Within WC, V_P⁰ (site 3 of 4) in InGa6P7 [Imm2] (28-atom cell, μi = μi(pure element)) (remark: doubtful: it includes the strain energy of another functional's geometry) is found to have an energy of formation of 2.6 eV.
Rh_Zn⁰ in MgHf2Rh4Zn [R-3m] (32-atom cell, μi = μi(pure element)) was studied in r2SCAN, where its energy of formation equals 1.5 eV.
V_Cl⁰ in CsCdCl2Br [P4/mmm] (40-atom cell, μi = μi(pure element)) was studied in HSE06 (remark: doubtful: it includes the strain energy of another functional's geometry), where its energy of formation equals 2.7 eV.
V_S⁰ in NiSO4 [Cmcm] (48-atom cell, μi = μi(pure element)) was studied in r2SCAN (remark: not the ground state), where its energy of formation equals 8.9 eV.
Sr_i⁰ in Sr11Ca [P4/mmm] (24-atom host supercell, Sr-rich regime) was studied in SevenNet-l3i5 (machine-learned potential), where its energy of formation equals 2.1 eV.
Within PET-OMat-S (machine-learned potential), V_Co⁰ (next to 2 Co and 10 Mn) in Mn5Co3 [Cmmm] (32-atom host supercell, Mn-rich regime) is found to have an energy of formation of 2.1 eV.
A neutral Ru-on-Nb antisite in Nb2RuPd5 [Pbam] (32-atom cell, from the pure elements) was studied in MACE-MPA-0 (machine-learned potential), where its energy of formation equals 1.8 eV.
Within PBEsol, V_Mn⁰ in MnTi2O4 [I4_1/amd] (28-atom cell, μi = μi(pure element)) is found to have an energy of formation of -0.8 eV.
A neutral Ge-on-Br antisite (5-fold site) in Ba4GeBr4 [C2/m] (27-atom cell, from the pure elements) was studied in r2SCAN+rVV10 (remark: doubtful: it includes the strain energy of another functional's geometry), where its energy of formation equals 4.8 eV.
H_i⁰ in Sr2TeBr2 [R-3m] (35-atom cell, μi = μi(pure element)) was studied in HSE06+D3(BJ) (remark: doubtful: it includes the strain energy of another functional's geometry), where its energy of formation equals 1.8 eV.
Al_Ti⁰ (site 5 of 6) in Ti6Cu5Al [P4mm] (48-atom cell, μi = μi(pure element)) was studied in r2SCAN, where its energy of formation equals -0.1 eV.
Within r2SCAN, a neutral Bi vacancy in BaAgBi [P-6m2] (24-atom cell, from the pure elements) is found to have an energy of formation of 2.9 eV.